DFT results

At the B3LYP level, neutral V_Si in Si2N2O [No. 36] (30-atom host supercell) shows a calculated largest Eg near the Fermi energy of 4.003 eV, a calculated HOMO-LUMO gap of 1.838 eV, a total magnetic moment per cell of 4 μ_B and a largest atomic spin magnetic moment of 0.602 μ_B. According to PBE, ZrHfSi2O8 [No. 119] has a formation enthalpy of -3.18 eV atom⁻¹. According to HSE06, W_Nb in Nb2SrBa3O9 [No. 164] (substitution level 1/4) has a calculated largest Eg near the Fermi energy of 3.030 eV and a calculated HOMO-LUMO gap of 0.062 eV. According to GLLB-SC, a sheet of HfZrS3Se [Pm] (1 layer) has a calculated minimum direct band gap of 1.783 eV. At the vdW-DF-cx level, a sheet of 1T-SnSe2 [P-3m1] (4 layers) shows an electron affinity of 5.42 eV. In experiments on SnSe2 (P-3m1), the electron affinity is 5.18 eV (n-type). At the LDA level, Sn3C5 [No. 215] shows a DOS near EF (about ±0.4 eV) of 0.081 states/eV per atom. According to revTPSS, Hf2Y2O7 [No. 12] (remark: doubtful: it includes the strain energy of another functional's geometry) has a formation enthalpy of -3.49 eV atom⁻¹. According to PBEsol, the (10-10) facet of InCd3 [No. 166] (3.9 Å thick) has a DOS near EF (about ±0.2 eV) of 0.450 states/eV per atom. According to PBE+D3(BJ), the (010) facet of Si3GeC2 [No. 9] (10.1 Å thick) has a valence band maximum below the vacuum level of 4.90 eV. According to PBEsol, the (001) facet of SnCdO3 [No. 12] (7.0 Å thick) has an electron affinity of 6.32 eV. At the r2SCAN+D3(BJ)-ATM level, the (100) facet of Hf3ZrO8 [No. 65] (3.4 Å thick) shows a workfunction of 5.90 eV. According to rev-vdW-DF2, the (10-10) surface of LiAuSn2 [P-3m1] (11.3 Å film) has a workfunction of 4.07 eV.